First-principles data

formula, space group, system, theory, remark, result
K₄LiCuAsBi, No. 8, -, AK13, -, conduction-band effective mass 0.79 m_e
InBi₂S₄I, No. 12, -, PBEsol, -, calculated energy band gap 1.43 eV
FeCo6Ni2, Immm, -, PBEsol, doubtful: two programs disagree under PBEsol, DOS near EF (about ±0.2 eV) 1.133 states/eV per atom; spin polarisation near the Fermi level -70.43 %
InFeHf₂, No. 123, -, PBEsol, -, DOS near EF (about ±0.2 eV) 0.953 states/eV per atom; average band velocity magnitude at EF 2.644 10⁵ m/s; largest atomic spin magnetic moment 0.000 μB
AlIn₃NAs₃, No. 156, ε_biax = +1.2% in the (0001) plane, r2SCAN, "doubtful: the k-mesh, or the interpolation on it, may be too coarse", min. In–1NN distance 2.164 Å
B₆P₅As, No. 8, +1.12% shear deformation between [001] and [010], PBEsol+D3(BJ), -, calculated Eg (direct) 1.349 eV
In₃Au₂Ni, No. 156, -, v2-sregTM, -, DOS near EF (about ±0.2 eV) 0.383 states/eV per atom
tetragonal rutile VO₂, -, "under uniaxial strain of +1.5% in the [110] direction, other dimensions fixed", HSE06, -, largest atomic spin magnetic moment 1.026 μB
Ni₂Ru₅Si₂Ge₂, No. 156, -, LDA, -, volume 13.2 Å³ per atom
Zn₆RuIrLa₈, No. 65, -, PET-OMAD-S (machine-learned potential), -, volume 24.2 Å³ per atom
cubic perovskite MnCsCl₃, -, ε_biax = +3% in the (001) plane, LDA, -, magnetic moment per atom 0.00 μB per atom
Ni₄Cu₄Fe, No. 139, -, PBEsol+DMFT, -, highest long-lived on-site d-electron moment in the paramagnetic (PM) phase 2.526 μB; largest equal-time local magnetic moment of any d shell 2.716 μB
La3Cu3Sb4, I-43d, -, PBEsol, -, onset of the high-absorption region (α ≥ 10/μm) 1.108 eV; 589 nm reflectivity 54.65 %; refractive index at 589 nm 4.495; k at 589 nm 3.075; refractive index at 193 nm 1.254; k at 193 nm 2.213
Ga₄Ni₂LuEr, No. 38, -, MACE-MPA-0 (machine-learned potential), -, formation energy -0.67 eV/atom
C₄H₁₂F₄O₂S₂Pb₂, No. 2, at 4.5 GPa, r²SCAN+rVV10, -, orientationally averaged effective hole mass (harmonic average) 3.120 m_e
InAl₃Ru₂Ag, No. 38, ε_biax = +3.6% in the (001) plane, PBEsol, -, calculated energy band gap 0.00 eV